Simulation summary

Fe3Co2 (No. 123), (110) face, 4.0 Å slab / DFT-r2SCAN / average nearest-neighbour interatomic distance: 2.357 Å / distance between the top and bottom atomic planes of the slab: 2.015 Å / shortest interatomic distance: 2.331 Å
D019 La3Al, (0001) face, 5.4 Å slab / DFT-r2SCAN / average nearest-neighbour interatomic distance: 3.165 Å / distance between the top and bottom atomic planes of the slab: 2.719 Å / shortest interatomic distance: 3.165 Å
K2Li2HfSe4 (C2/m), (010) surface, 8.0 Å film / DFT-HSE06 / average nearest-neighbour interatomic distance: 2.649 Å / distance between the top and bottom atomic planes of the slab: 6.851 Å / shortest interatomic distance: 2.413 Å
RhBr3 (C2/m), sheet, 3 layers / HSE06+D3 / average nearest-neighbour interatomic distance: 2.474 Å / thickness d from the bottommost to the topmost atom: 15.32 Å / average interlayer spacing: 6.263 Å
WSTe (F-43m), (110) surface, 9.0 Å film / DFT-r2SCAN / average nearest-neighbour interatomic distance: 2.477 Å / distance between the top and bottom atomic planes of the slab: 7.851 Å / shortest interatomic distance: 2.254 Å
WTi3C4 (No. 139), (100) face, 10.7 Å slab / DFT-r2SCAN / average nearest-neighbour interatomic distance: 2.091 Å / distance between the top and bottom atomic planes of the slab: 8.694 Å / shortest interatomic distance: 1.962 Å
La6SbBi5 (C2/m), (010) surface, 6.9 Å film / DFT-r2SCAN / average nearest-neighbour interatomic distance: 3.256 Å / distance between the top and bottom atomic planes of the slab: 4.854 Å / shortest interatomic distance: 3.183 Å
Cs3BP2 (No. 15), (110) face, 6.6 Å slab / DFT-r2SCAN / average nearest-neighbour interatomic distance: 2.599 Å / distance between the top and bottom atomic planes of the slab: 4.742 Å / shortest interatomic distance: 1.763 Å
ZrTi2SiO8 (No. 65), (100) face, 9.5 Å slab / DFT-HSE06 / average nearest-neighbour interatomic distance: 1.843 Å / distance between the top and bottom atomic planes of the slab: 8.695 Å / shortest interatomic distance: 1.689 Å
Ga5P2Sb3 (Imm2), (100) surface, 8.3 Å film / DFT-HSE06 / average nearest-neighbour interatomic distance: 2.438 Å / distance between the top and bottom atomic planes of the slab: 7.045 Å / shortest interatomic distance: 2.324 Å
Mg3Ga2Al (No. 72), (010) face, 21.3 Å slab / DFT-r2SCAN / average nearest-neighbour interatomic distance: 2.736 Å / distance between the top and bottom atomic planes of the slab: 18.76 Å / shortest interatomic distance: 2.679 Å
Bi2Te2Se (No. 11), (010) face, 6.5 Å slab / DFT-HSE06 / average nearest-neighbour interatomic distance: 2.788 Å / distance between the top and bottom atomic planes of the slab: 5.143 Å / shortest interatomic distance: 2.646 Å
PdAu3 (P63/mmc), (0001) surface, 9.4 Å film / DFT-r2SCAN / average nearest-neighbour interatomic distance: 2.847 Å / distance between the top and bottom atomic planes of the slab: 7.143 Å / shortest interatomic distance: 2.830 Å
NbPtGe (No. 62), (001) face, 15.0 Å slab / DFT-r2SCAN / average nearest-neighbour interatomic distance: 2.546 Å / distance between the top and bottom atomic planes of the slab: 13.84 Å / shortest interatomic distance: 2.447 Å
VIr2Al8 (No. 71), (001) face, 5.5 Å slab / DFT-r2SCAN / average nearest-neighbour interatomic distance: 2.523 Å / distance between the top and bottom atomic planes of the slab: 4.011 Å / shortest interatomic distance: 2.473 Å
MgCu2SiS2Se2 (Fmm2), (110) surface, 13.8 Å film / DFT-r2SCAN / average nearest-neighbour interatomic distance: 2.248 Å / distance between the top and bottom atomic planes of the slab: 13.63 Å / shortest interatomic distance: 2.038 Å
Pt2AuAg3 (No. 164), (0001) face, 21.2 Å slab / DFT-r2SCAN / average nearest-neighbour interatomic distance: 2.818 Å / distance between the top and bottom atomic planes of the slab: 19.08 Å / shortest interatomic distance: 2.807 Å
RhPd, film with its surfaces parallel to the (0001) planes, ~9 Å slab cut parallel to {0001} of the hexagonal parent structure, with Ni occupying the outermost Pd sites / DFT-PBEsol / average nearest-neighbour interatomic distance: 2.514 Å / thickness d from the bottommost to the topmost atom: 6.090 Å / nearest-neighbour separation between a substitutional atom and the host film: 2.514 Å
scheelite-type CsTcO4 (I41/a), (001) surface, 13.9 Å film / DFT-HSE06 / average nearest-neighbour interatomic distance: 1.938 Å / distance between the top and bottom atomic planes of the slab: 12.51 Å / shortest interatomic distance: 1.689 Å
Ti2NiZn5 (I4/mmm), (100) surface, 3.8 Å film / DFT-PBEsol / average nearest-neighbour interatomic distance: 2.509 Å / distance between the top and bottom atomic planes of the slab: 2.650 Å / shortest interatomic distance: 2.425 Å
Ru2NiAl2 (I4mm), (110) surface, 4.2 Å film / DFT-r2SCAN / average nearest-neighbour interatomic distance: 2.442 Å / distance between the top and bottom atomic planes of the slab: 2.181 Å / shortest interatomic distance: 2.369 Å
CsLiZrF6 (No. 149), (11-20) face, 8.2 Å slab / DFT-HSE06 / average nearest-neighbour interatomic distance: 1.972 Å / distance between the top and bottom atomic planes of the slab: 8.280 Å / shortest interatomic distance: 1.674 Å
Fr2SnI4, film with its surfaces parallel to the (100) planes, thickness: approx. 12 Å, indexing: ordered cell, substitution: Cl for outermost I / DFT-PBEsol / average nearest-neighbour interatomic distance: 3.149 Å / thickness d from the bottommost to the topmost atom: 8.849 Å / nearest-neighbour separation between a substitutional atom and the host film: 2.580 Å
D022 VPt3 (I4/mmm), (100) surface, 5.8 Å film / DFT-PBEsol / average nearest-neighbour interatomic distance: 2.665 Å / distance between the top and bottom atomic planes of the slab: 3.806 Å / shortest interatomic distance: 2.638 Å